Simulation summary

Formula & Space group & Case & Functional & Remark & Result \\
\hline
TaN & P-62m & substitutional Ni on the Ta site, lowest-energy inequivalent site & RPBE on r2SCAN geometries & not checked against measurements; may not be converged with the cell's size & solution energy (against bulk Ni and bulk Ta) 3.10 eV \\
Mo$_{2}$C & Pbcn & V_Mo–Cl complex, Cl at Mo vacancy, 3 Mo and 4 C neighbours, host C displaced off lattice sites, vacancy formation included, Cl$_{2}$ gas and elemental Mo references & PBEsol on rescaled r2SCAN geometries & not checked against measurements & solution energy (without zero-point energy) 3.56 eV; solution energy (with zero-point energy from r2SCAN) 3.60 eV \\